Calculated properties

Co$_{2}$AgAl (space group P3m1, No. 156)
functional: HSE06
calculated bandgap: 0.0 eV

ZrNbCGe (space group P$\bar{3}$m1, No. 164), (11$\bar{2}$0) surface, 4.9 Å film
functional: r2SCAN
calculated bandgap: 0.0 eV

Ca2CdO3 (space group P-3m1), (10-10) surface, 8.8 Å film
functional: HSE06
calculated bandgap: 1.8 eV

Ba2TeH2 (space group I4/mmm)
functional: GLLB-SC
calculated bandgap: 3.5 eV

potassium gallium disulfide (space group Pna2$_{1}$, No. 33)
functional: HSEsol
calculated bandgap: 3.7 eV

Zr$_{4}$Zn$_{3}$Al (space group P4/mmm, No. 123), (110) surface, 4.3 Å film
functional: r2SCAN+SOC
calculated bandgap: 0.0 eV

Y$_{5}$IrZn$_{4}$ (space group P4/mmm, No. 123), (110) surface, 9.9 Å film
functional: HSE06
calculated bandgap: 0.0 eV

MnRhIrSi (space group F$\bar{4}$3m, No. 216)
functional: PBEsol+DMFT
calculated bandgap: 0.0 eV

Nb6NiCu (space group I4/mmm), (100) surface, 4.6 Å film
functional: HSE06
calculated bandgap: 0.0 eV

Ta$_{5}$Mo (space group C2/m, No. 12)
functional: LDA
calculated bandgap: 0.0 eV

Pt2AgAuGa4 (space group Pm)
functional: HSE06
calculated bandgap: 0.0 eV

GaB2As3 (space group Cm)
functional: SCAN+rVV10
calculated bandgap: 0.7 eV

Sb$_{6}$S$_{4}$Te$_{5}$ (space group C2/m, No. 12)
functional: MS-B86bl
calculated bandgap: 0.4 eV

ordered PtS$_{0.5}$Se$_{1.5}$ (space group Pm, No. 6)
functional: HSE06+D3
calculated bandgap: 0.4 eV

Ni$_{10}$InSn$_{5}$ (space group Immm, No. 71)
functional: HSE06
calculated bandgap: 0.0 eV

AgSn (space group I4/m), (110) surface, 7.5 Å film
functional: HSE06
calculated bandgap: 0.0 eV